r2SCAN+rVV10 predicts that a Si atom (in Cl5Si2; bonded to 2 Cl and Si, and to O of the surface) of reacted Si2Cl6 (split into Cl5Si2 (on O and Zn) and Cl (on Ga)) on clean amorphous InGaZnO₄ surface (coverage 0.86 per nm²) (remark: one small patch, and a learned potential made the glass; other products may be lower) has a shortest Si–Cl bond of 2.03 angstrom, a longest Si–Cl bond length of 2.06 angstrom, an interatomic distance between bonded Si atoms of 2.37 angstrom, an interatomic distance of the Si-O bond (adsorbate to substrate) of 1.58 angstrom and a height relative to the topmost heavy atom of the surface before adsorption of 0.9 angstrom.
r2SCAN+rVV10 predicts that a Si atom (in Cl5Si2; bonded to 3 Cl and Si) of the adsorbed product of the step O-H* + Si2Cl6 → O-Si(SiCl3)Cl2* + HCl (SiCl3 = trichlorosilyl) on hydroxylated α-Al2O3(0001), with 15.3 bridging OH per nm² (coverage 0.73 per nm²) (remark: the product may have lower forms) has a shortest Si–Cl bond of 2.05 angstrom, a longest Si–Cl bond length of 2.11 angstrom, an interatomic distance between bonded Si atoms of 2.41 angstrom and a height relative to the topmost heavy atom of the surface before adsorption of 2.9 angstrom.
r2SCAN+rVV10 predicts that a Si atom (bonded to 3 Cl and Si) of intact adsorbed Si2Cl6 on clean (100) surface of MgO (coverage 0.71 per nm²) (remark: a bond of the surface opens) has a shortest Si–Cl bond of 2.04 angstrom, a longest Si–Cl bond length of 2.07 angstrom, an interatomic distance between bonded Si atoms of 2.40 angstrom and a height relative to the topmost heavy atom of the surface before adsorption of 3.4 angstrom.
r2SCAN+rVV10 predicts that a Si atom (in Cl3Si; bonded to 3 Cl, and to O of the surface) of reacted SiCl4 (split into Cl3Si (on O) and Cl (on Si)) on dehydrated a-SiO₂ surface carrying free OH groups (1.4 per nm²) alongside strained, exposed Si atoms (coverage 0.69 per nm²) (remark: one small patch, and a learned potential made the glass; the surface is metastable, as it has a lower form; other products may be lower) has a shortest Si–Cl bond of 2.02 angstrom, a longest Si–Cl bond length of 2.03 angstrom, an interatomic distance of the Si-O bond (adsorbate to substrate) of 1.60 angstrom and a height relative to the topmost heavy atom of the surface before adsorption of 0.5 angstrom.
r2SCAN+rVV10 predicts that a Si atom (in Cl4Si2; bonded to 2 Cl and Si, and to O of the surface; one of 2 alike) of reacted Si2Cl6 (split into Cl4Si2 (on O) and 2 × Cl (on Mo)) on Mo(110), with half a layer of O in threefold hollows (2×1) (coverage 0.89 per nm²) (remark: other products may be lower) has a shortest Si–Cl bond of 2.03 angstrom, a longest Si–Cl bond length of 2.04 angstrom, an interatomic distance between bonded Si atoms of 2.34 angstrom, an interatomic distance of the Si-O bond (adsorbate to substrate) of 1.65 angstrom and a height relative to the topmost heavy atom of the surface before adsorption of 1.9 angstrom.
r2SCAN+rVV10 predicts that a Si atom (in Cl5Si2; bonded to 2 Cl and Si, and to N of the surface) of the adsorbed product of the step N-H* + Si2Cl6 → N-Si(SiCl3)Cl2* + HCl (SiCl3 = trichlorosilyl) on (0001) surface of β-Si₃N₄ with NH₂ and NH coverages of 6.0 and 6.0 nm⁻² (coverage 0.67 per nm²) (remark: the product may have lower forms) has a shortest Si–Cl bond of 2.06 angstrom, a longest Si–Cl bond length of 2.07 angstrom, an interatomic distance between bonded Si atoms of 2.34 angstrom, an interatomic distance of the Si-N bond (adsorbate to substrate) of 1.67 angstrom and a height relative to the topmost heavy atom of the surface before adsorption of 1.6 angstrom.
r2SCAN+rVV10 predicts that a Si atom (in Cl5Si2; bonded to 2 Cl and Si, and to O of the surface) of reacted Si2Cl6 (split into Cl5Si2 (on Hf and O) and Cl (on Hf)) on HfO₂(1̄11) (monoclinic, hydroxylated, 2.3 terminal OH nm⁻² + 2.3 bridging OH nm⁻²) (coverage 0.76 per nm²) (remark: other products may be lower) has a shortest Si–Cl bond of 2.04 angstrom, a longest Si–Cl bond length of 2.07 angstrom, an interatomic distance between bonded Si atoms of 2.33 angstrom, an interatomic distance of the Si-O bond (adsorbate to substrate) of 1.62 angstrom and a height relative to the topmost heavy atom of the surface before adsorption of 1.0 angstrom.
r2SCAN+rVV10 predicts that a Si atom (in Cl3Si; bonded to 3 Cl, and to Al of the surface) of reacted SiCl4 (split into Cl3Si (on Al) and Cl (on Al)) on bare Al(111) (coverage 0.91 per nm²) (remark: other products may be lower) has a shortest Si–Cl bond of 2.06 angstrom, a longest Si–Cl bond length of 2.19 angstrom, an interatomic distance of the Si-Al bond (adsorbate to substrate) of 2.49 angstrom and a height relative to the topmost heavy atom of the surface before adsorption of 2.6 angstrom.
r2SCAN+rVV10 gives a Si atom (in Cl3Si; bonded to 3 Cl, and to F of the surface) of reacted SiCl4 (split into Cl3Si (on F) and Cl (on Al)) on AlN(0001) with a 3:4 ratio of adsorbed F to top-layer Al (coverage 1.00 per nm²) (remark: the slab has an unscreened polarization field; other products may be lower) a shortest Si–Cl bond of 1.98 angstrom, a longest Si–Cl bond length of 2.04 angstrom, an interatomic distance of the Si-F bond (adsorbate to substrate) of 1.66 angstrom and a height relative to the topmost heavy atom of the surface before adsorption of 1.5 angstrom.
r2SCAN+rVV10 predicts that a Si atom (in Cl3Si; bonded to 3 Cl, and to O of the surface) of reacted SiCl4 (split into Cl3Si (on Ir and O) and Cl (on Ir)) on Ir(111)-(2×2) with 0.25 ML of O in fcc sites (coverage 0.98 per nm²) (remark: other products may be lower) has a shortest Si–Cl bond of 2.02 angstrom, a longest Si–Cl bond length of 2.13 angstrom, an interatomic distance of the Si-O bond (adsorbate to substrate) of 1.57 angstrom and a height relative to the topmost heavy atom of the surface before adsorption of 1.9 angstrom.
r2SCAN+rVV10 predicts that a Si atom (in Cl3Si; bonded to 3 Cl, and to 2 Ru of the surface) of reacted SiCl4 (split into Cl3Si (on Ru) and Cl (on Ru)) on bare (0001)-oriented ruthenium surface (coverage 0.99 per nm²) (remark: other products may be lower) has a shortest Si–Cl bond of 2.06 angstrom, a longest Si–Cl bond length of 2.18 angstrom, a minimum adsorbate–substrate bond length d(Si–Ru) of 2.29 angstrom, a longest Si–Ru bond length to the surface of 2.94 angstrom and a height relative to the topmost heavy atom of the surface before adsorption of 2.2 angstrom.
r2SCAN+rVV10 gives a Si atom (bonded to 3 Cl and Si; one of 2 alike) of intact adsorbed Si2Cl6 on bare NiSi(010), in the setting Pnma, whose b is the shortest axis (coverage 0.89 per nm²) (remark: the thin slab distorts; the surface is metastable, as it has a lower form; at best metastable, as a reacted form is lower) a shortest Si–Cl bond of 2.03 angstrom, a longest Si–Cl bond length of 2.05 angstrom, an interatomic distance between bonded Si atoms of 2.36 angstrom and a height relative to the topmost heavy atom of the surface before adsorption of 3.9 angstrom.